DFT results

Formula & Symmetry & Case & Functional & Remark & Result \\
\hline
ordered Hg$_{0.5}$Zn$_{0.5}$Se & P$\bar{4}$m2 & electrons as charge carriers & r2SCAN + spin-orbit coupling & The undoped crystal's own electrons and holes change the coefficient by 10 μV/K or more up to 10¹⁸ per cm³ at 600 K and up to 10¹⁸ at 900 K, and the second set's often at heavier doping and lower temperature too. Those values hang on the gap, and on giving electrons and holes the same relaxation time. r2SCAN usually makes a gap too narrow. HSE06 gives these bands a gap of 0.79 eV & thermopower S with 1e+18 carriers/cm³ at 600 K -210 μV/K; thermopower S with 1e+19 carriers/cm³ at 600 K -89 μV/K \\
Ba2Te3 & P-1 & electrons & HSE06 + spin-orbit coupling & - & thermopower S with 1e+18 carriers/cm³ at 600 K -590 μV/K; thermopower S with 1e+19 carriers/cm³ at 600 K -393 μV/K; thermopower S with 1e+20 carriers/cm³ at 600 K -204 μV/K; thermopower S with 1e+21 carriers/cm³ at 600 K -70 μV/K \\
As$_2$K$_2$Pd & Cmcm & free holes & r2SCAN + spin-orbit coupling & The undoped crystal's own electrons and holes change the coefficient by 10 μV/K or more up to 10¹⁸ per cm³ at 600 K and up to 10¹⁹ at 900 K, and the second set's often at heavier doping and lower temperature too. Those values hang on the gap, and on giving electrons and holes the same relaxation time. r2SCAN usually makes a gap too narrow. HSE06 gives these bands a gap of 1.53 eV & thermopower S with 1e+18 carriers/cm³ at 600 K 661 μV/K; thermopower S with 1e+19 carriers/cm³ at 600 K 492 μV/K; thermopower S with 1e+20 carriers/cm³ at 600 K 293 μV/K; thermopower S with 1e+21 carriers/cm³ at 600 K 82 μV/K \\
BH$_6$N$_2$Na & P2$_1$/c & free holes & HSE06 + spin-orbit coupling & The holes are so heavy that they may hop rather than move in bands, which the calculation assumes & thermopower S with 1e+18 carriers/cm³ at 600 K 806 μV/K; thermopower S with 1e+19 carriers/cm³ at 600 K 607 μV/K; thermopower S with 1e+20 carriers/cm³ at 600 K 408 μV/K; thermopower S with 1e+21 carriers/cm³ at 600 K 206 μV/K \\
Ba$_2$CaOSb$_2$Sr & Immm & free holes & r2SCAN + spin-orbit coupling & The undoped crystal's own electrons and holes change the coefficient by 10 μV/K or more up to 10¹⁹ per cm³ at 900 K, and the second set's often at heavier doping and lower temperature too. Those values hang on the gap, and on giving electrons and holes the same relaxation time. r2SCAN usually makes a gap too narrow. HSE06 gives these bands a gap of 0.76 eV & thermopower S with 1e+18 carriers/cm³ at 600 K 465 μV/K; thermopower S with 1e+19 carriers/cm³ at 600 K 280 μV/K; thermopower S with 1e+20 carriers/cm³ at 600 K 107 μV/K; thermopower S with 1e+21 carriers/cm³ at 600 K 42 μV/K \\
BiNbO$_4$ & C2/c & free holes & r2SCAN + spin-orbit coupling & - & thermopower S with 1e+18 carriers/cm³ at 600 K 695 μV/K; thermopower S with 1e+19 carriers/cm³ at 600 K 497 μV/K; thermopower S with 1e+20 carriers/cm³ at 600 K 302 μV/K; thermopower S with 1e+21 carriers/cm³ at 600 K 119 μV/K \\
CaNb$_2$O$_6$ & C2/m & electrons as charge carriers & HSE06 + spin-orbit coupling & - & thermopower S with 1e+18 carriers/cm³ at 600 K -668 μV/K; thermopower S with 1e+19 carriers/cm³ at 600 K -470 μV/K; thermopower S with 1e+20 carriers/cm³ at 600 K -278 μV/K; thermopower S with 1e+21 carriers/cm³ at 600 K -126 μV/K \\
AlMo$_2$O$_8$Tl & P$\bar{3}$m1 & electrons as charge carriers & HSE06 + spin-orbit coupling & - & thermopower S with 1e+18 carriers/cm³ at 600 K -822 μV/K; thermopower S with 1e+19 carriers/cm³ at 600 K -623 μV/K; thermopower S with 1e+20 carriers/cm³ at 600 K -425 μV/K; thermopower S with 1e+21 carriers/cm³ at 600 K -227 μV/K \\
Sb2Se2S & R-3m & electrons & HSE06 + spin-orbit coupling & - & thermopower S with 1e+18 carriers/cm³ at 600 K -174 μV/K; thermopower S with 1e+19 carriers/cm³ at 600 K -170 μV/K; thermopower S with 1e+20 carriers/cm³ at 600 K -81 μV/K \\
Bi$_6$O$_{12}$Se & R$\bar{3}$ & electrons as charge carriers & r2SCAN + spin-orbit coupling & - & thermopower S with 1e+18 carriers/cm³ at 600 K -662 μV/K; thermopower S with 1e+19 carriers/cm³ at 600 K -464 μV/K; thermopower S with 1e+20 carriers/cm³ at 600 K -266 μV/K; thermopower S with 1e+21 carriers/cm³ at 600 K -80 μV/K \\
BaGeS$_2$ & P2$_1$/c & electrons as charge carriers & HSE06 + spin-orbit coupling & - & thermopower S with 1e+18 carriers/cm³ at 600 K -641 μV/K; thermopower S with 1e+19 carriers/cm³ at 600 K -444 μV/K; thermopower S with 1e+20 carriers/cm³ at 600 K -255 μV/K; thermopower S with 1e+21 carriers/cm³ at 600 K -110 μV/K \\
Mg2GeO4 & Pnma & holes & HSE06 + spin-orbit coupling & - & thermopower S with 1e+18 carriers/cm³ at 600 K 760 μV/K; thermopower S with 1e+19 carriers/cm³ at 600 K 561 μV/K; thermopower S with 1e+20 carriers/cm³ at 600 K 364 μV/K; thermopower S with 1e+21 carriers/cm³ at 600 K 174 μV/K \\